With HSE, we obtain for C on the B site adjacent to Mg on the B site in boron nitride in F-43m (charge +1, spin 1/2, about Cs symmetry, nucleus: B with 4 N at 1.52 to 1.57 Å, 1.52 Å from the atom with the most spin) a ¹¹B quadrupolar coupling constant CQ of 0.40 MHz, an asymmetry of the EFG tensor of 0.31, a Voronoi atomic spin population ρ of -0.006 electrons, a spin-up minus spin-down s occupation in the atom's PAW sphere of -0.004 electrons and a Np↑ − Np↓ in the atom's PAW sphere of -0.008 electrons.